Calculated properties

Crystal; Symmetry; Case; Method; Remark; Result
non-crystalline In-Ga oxide of metal composition In:Ga = 1:5; -; "Ga atom (bonded to 4 O; to 5 O without the defect; 3.83 Å from the defect) at interstitial H (charge -1; as a hydroxyl; nearest metals Ga at 2.3 Å, Ga at 2.5 Å, Ga at 2.6 Å, Ga at 2.7 Å and Ga at 2.7 Å)"; HSE06 on r²SCAN geometries; "such values missed their lab check; a learned potential made the glass; metals trap two of the electrons, and in HSE06 such forms are almost never as stable as charge +1; includes a lasting rearrangement of the glass"; quadrupole coupling C_Q of ⁷¹Ga -24.2 MHz
nickel germanide; Pnma, orthorhombic; MnP-type, b < a < c, uniaxial tension along [001], all other stress components relaxed; DFT-r2SCAN; -; distance between the Ni-Ni neighbours that the load stretches most (at 10% tensile strain) 3.573 Å
Cl adsorbed on clean Si(111)-2×2 (adatom and rest-atom structure), 15.6 atoms/nm²; -; 1.53 nm² surface cell; RPBE//r²SCAN+rVV10; "a rebuilt layer, which a real surface needn't reach; r2SCAN+rVV10 missed its lab check on level shifts"; shift of the vacuum level from the unmodified surface (against the potential deep in the slab) 0.99 eV
gaseous GeMe3(NCO); -; name: (isocyanato)trimethylgermane; binary-encounter-Bethe (BEB) theory on G0W0 levels//ωB97X-D3(BJ); not checked against measurements; electron energy at the peak of the ionization cross section 76 eV
adsorbate-free 4H-SiC(11-20) surface; -; "C atom (in C2H6ClSi; bonded to 3 H and Si; one of 2 alike) of reacted SiMe3Cl (split into C2H6ClSi (on C and Si) and CH3 (on Si)), at a coverage of 0.93/nm²"; PBEsol ΔSCF on r²SCAN+rVV10 geometries; "its lab check passed, but had no case like this; other products may be lower"; "core-level C 1s binding energy (from the vacuum level of the adsorbate-free surface, calibrated to one measured line) 289.97 eV; core-level C 1s binding-energy shift (relative to the substrate's own line) 1.87 eV"
non-crystalline In-Ga oxide of metal composition In:Ga = 2:1; -; "In atom (neighbours O at 1.99, 2.04, 2.08 and 2.14 Å; nearest metal Ga at 3.19 Å; 2.4 Å from the defect) at an O vacancy (charge +2; the missing O was bonded to 2 In and 1 Ga; nearest metals Ga at 2.1 Å, In at 2.3 Å, In at 2.4 Å, In at 3.4 Å and In at 3.6 Å)"; DFT-r2SCAN; "not checked against measurements; a learned potential made the glass; without the cell's charged background, about 0.2 eV higher per unit of positive charge; with the core hole its sign may differ"; "initial-state In 1s binding-energy shift (relative to its element's mean in the defect-free film) 0.21 eV; initial-state In 1s binding-energy shift (relative to the same atom without the defect) 0.61 eV"
amorphous In-Zn oxide (In:Zn = 1:3); -; O atom (of those within 4 Å) whose 1s level changes most at an O vacancy holding two H (charge 0); HSE06 ΔSCF on r²SCAN geometries; "not checked against measurements; a learned potential made the glass; some sites include a lasting rearrangement of the glass"; "core-level O 1s binding-energy shift (relative to its element's mean in the defect-free film, mean over 7 sites) -0.36 eV; core-level O 1s binding-energy shift (relative to its element's mean in the defect-free film, lowest of 7 sites) -1.02 eV; core-level O 1s binding-energy shift (relative to its element's mean in the defect-free film, highest of 7 sites) 0.07 eV; scatter (1σ) of the core-level O 1s binding-energy shift (over 7 sites) 0.37 eV"
β-Si₃N₄(0001) surface with 6.0 NH₂ groups and 6.0 NH groups per nm²; -; etch step (*N)2(*NH)Si(OCH3) + HCl(g) → (*N)2(*NH)SiCl + CH3OH(g) (HCl replacing OCH3), 1.50 nm² surface cell; transition-state theory on HSE06-D3(BJ)//r²SCAN+rVV10 with a ωB97M-V cluster correction; "r2SCAN+rVV10 missed its lab check on barriers; a higher saddle may lie on the way; a proton is already shared or passed in the adsorbed state; the saddle may be that of another motion"; "log10 of the rate constant of crossing the barrier in s⁻¹ (from the adsorbed state, 25 °C) -26.9; log10 of the rate constant of crossing the barrier in s⁻¹ (from the adsorbed state, 250 °C) -9.5; log10 of the rate constant of crossing the barrier in s⁻¹ (from the adsorbed state, 600 °C) -0.1"